Calculations on the aqueous cleavage of the Si-Si bond of SiH2F-SiH3 (a cluster model of silicon) by HF2⁻ with NH4⁺ (3 further explicit waters, etchant at 1 mol/L, its parts already together, associative path) with B3LYP-D4/C-PCM (remark: this method missed its lab check) yield a Gibbs free energy at 25 °C of the upper point relative to the lower point (points taken from the ωB97M-V barrier) of 96.4 kJ mol⁻¹.
Calculations on the aqueous-phase oxidation of the Si-H bond of an edge SiH-H unit of a Si₁₀ cage cut from crystalline silicon and terminated with H, as on Si(100), by NH3-containing H2O2 (3 extra explicit H2O, preassociated etchant at 1 mol/L, multistep oxidation) with B3LYP-D4/C-PCM (remark: this method missed its lab check) yield a Gibbs free energy at 25 °C of the upper point relative to the lower point (points taken from the ωB97M-V barrier) of 108.6 kJ mol⁻¹.
With B3LYP-D4/C-PCM, we obtain for the aqueous cleavage of the Si-O bond of Si(CH3)2-O in the ring Si(CH3)2O(SiH2O) (a cluster model of a low-k organosilicate) by OH⁻ (direct mechanism with no adduct intermediate, 3 additional explicit waters, etchant concentration 1 mol/L) (remark: this method missed its lab check) a Gibbs free energy at 25 °C of the upper point relative to the lower point (points taken from the ωB97M-V barrier) of 36.7 kJ mol⁻¹.
Calculations on the aqueous cleavage of the Ge-Ge bond of Ge(OH)2-Ge on an edge of a ten-atom cage cut from germanium and capped with H, as on a (100) face (a cluster model of germanium) by F⁻ (3 further explicit waters, etchant at 1 mol/L, associative path) with B3LYP-D4/C-PCM (remark: this method missed its lab check; ωB97M-V's barriers for Ge and SiGe are far above those from measured etch rates) yield a Gibbs free energy at 25 °C of the upper point relative to the lower point (points taken from the ωB97M-V barrier) of 132.9 kJ mol⁻¹.